DFT results

r2SCAN+rVV10 with the gap of HSE06, with independent particles run on Ag2MgSiSe4 (space group Pc) finished: film k at 193 nm = 1.41, refractive index n of the film at 193 nm = 2.42
r2SCAN+rVV10 run on HfZn2Ga (space group P4/mmm), (221) surface finished: surface energy γ = 2.09 J/m²
HSE06, on the structure from r2SCAN+U, of the electrons alone, at long wavelengths run on CuHgMn2O6 (space group P-1) finished: index of refraction (n) = 2.612, birefringence magnitude = 0.134
r2SCAN+U run on LiMnVO4 (space group Cmcm) finished: ΔHf = -2.38 eV atom⁻¹
r2SCAN run on CaCu5-type Cu5La(10-10) surface finished: surface energy γ = 1.22 J/m²
r2SCAN run on AgCuCdSiSe4 (space group I-4) finished: atomic volume = 23.9 Å³/atom
r2SCAN, from the Fermi surface run on Nb3Te2 (space group #139) finished: average plasma frequency ωp = 4.07 eV
r2SCAN run on Nb2LaRb2O7 (space group #63) finished: lowest intraband plasma frequency over all polarization directions = 0.05 eV, intraband plasma frequency maximised over crystal directions = 2.94 eV, plasma frequency along the a axis = 0.05 eV, plasma energy along the b direction = 2.87 eV, plasma frequency for light polarized along c = 2.94 eV, root mean square Fermi velocity = 5.66 10⁵ m/s
r2SCAN+U run on wolframite-type MoMnO4 finished: net spin moment = 0.00 μ_B/atom
HSE06 run on beta-NaFeO2-type MgSiN2 finished: phonon thermal conductivity in the direction of highest conductivity at 300 K from HSE06 Boltzmann transport calculations = 61.18 W/(m·K)
Boltzmann equation in r2SCAN, with Te's mass set to 79 run on Cu3Ga3SiTe8 (space group P-4), temperature: 300, mass of: Te, mass: 79.0 finished: wave-like tunneling fraction of the lattice thermal conductivity at 300 K from the Boltzmann transport equation in r2SCAN with the mass of one element altered = 1.82 %, Γ_4ph/Γ_total of heat-carrying phonons at 300 K (r2SCAN, BTE, mass of one element changed) = 8.5 %, phonon MFP at 50% κL accumulation at 300 K from the r2SCAN BTE with the atomic mass of one element modified = 178.5 nm, lattice thermal conductivity along the a axis at 300 K from the Boltzmann transport equation in r2SCAN with the atomic mass of one element changed = 6.12 W/(m·K), phonon thermal conductivity along the b axis at T = 300 K from r²SCAN Boltzmann transport calculations with the mass of one atomic species modified = 6.12 W/(m·K), κL along c at 300 K (r2SCAN BTE, mass of one atomic species changed) = 6.39 W/(m·K)
r2SCAN run on CaLi2GeO4 (space group #121) finished: a-axis lattice thermal conductivity at 300 K (r2SCAN, phonon BTE) = 8.77 W/(m·K), b-axis lattice thermal conductivity at 300 K from the Boltzmann transport equation with r2SCAN = 8.77 W/(m·K), c-axis phonon thermal conductivity κph at T = 300 K (Boltzmann transport equation, r²SCAN meta-GGA) = 5.67 W/(m·K), phonon mean-free-path at a normalised accumulated thermal conductivity of 0.5 at 300 K (Peierls–Boltzmann equation, r²SCAN) = 20.6 nm, directionally averaged lattice thermal conductivity κl at 300 K for a monoisotopic composition (Peierls–Boltzmann equation, r2SCAN) = 7.90 W/(m·K), four-phonon scattering rate of heat-carrying phonons normalized to their total rate at 300 K (Boltzmann equation, r2SCAN functional) = 13.0 %
r2SCAN, static, by perturbation theory run on hexagonal K2GeF6 (space group #186) finished: static SHG d_max (parallel polarizations) = 0.08 pm/V, static powder d_eff = 0.0713 pm/V
r2SCAN run on Ti4Ge3Si (space group #11) finished: ΔHf = -0.66 eV atom⁻¹
r2SCAN run on WLiNa3O5(001) surface (space group #2) finished: surface energy γ = 0.59 J/m²
r2SCAN run on orthorhombic LaScO3 (space group Pnma) finished: phonon thermal conductivity κph in the direction where it is highest, from the Boltzmann equation with r2SCAN at 300 K = 5.51 W/(m·K)
r2SCAN+rVV10 run on MgPdBi (space group F-43m) finished: ΔHf = -0.49 eV atom⁻¹
r2SCANh run on Nb2LiO5 (space group #14) finished: calculated energy band gap = 1.01 eV
r2SCAN run on stannite Cu2MnSnS4 (space group I-42m) finished: ρ = 4.38 g/cc, E_hull (compound itself excluded from the hull) = 8 meV per atom, cohesive energy (E_coh) = 3.85 eV atom⁻¹; vs observed: density 4.38 g/cm³ (tetragonal)
linear response in r2SCAN run on Pd4CaP2 (space group #136) finished: electron-phonon coupling constant λ = 0.54
a calculation of effective masses (r2SCAN on HSE06's structure, without spin-orbit coupling) run on wurtzite GaP (space group P63mc) finished: energy separation between the highest and second-highest valence bands at the VBM k-point = 0.00 eV
r2SCAN run on TlZr3S (space group #63) finished: atomic volume = 21.2 Å³/atom
r2SCAN run on Ga4Au3Ba (space group #123) finished: bulk modulus B0 = 73 GPa
HSE06 run on Hf3SiO8 (space group #121) finished: calculated energy band gap = 6.32 eV
r2SCAN+rVV10 run on spinel ZnGa2O4 (space group Fd-3m) finished: calculated energy band gap = 3.24 eV
r2SCAN+rVV10 run on ZnCd4S5 (space group #36) finished: net spin moment = 0.00 μ_B/atom
r2SCAN, from the optical spectrum run on Al3Ba3Si2 (space group #194) finished: Drude plasma energy ħω_p = 2.33 eV
r2SCAN run on GeSiS3 (space group P21/c), (100) surface finished: surface energy γ = 0.04 J/m²
r2SCAN+rVV10 run on GaY2(103) surface (space group #62) finished: electron work function = 3.37 eV
phonons at Γ and the response to a field (r2SCAN) run on Zn3TeSe2 (space group Cc), temperature: 900, bands: hse06, carriers: holes, doping: 19 finished: ε_static as supplied to AMSET = 10.0, ħω_po = 29 meV
r2SCAN run on Hf3Ge2 (space group #127) finished: atomic volume = 18.7 Å³/atom
r2SCAN, with independent particles run on Co2Fe8Ge (space group #12), gap: HSE06 finished: layer thickness d (OD = 3, λ = 193 nm) = 67 nm, refractive index n of the film at 193 nm = 1.43, film k at 193 nm = 1.64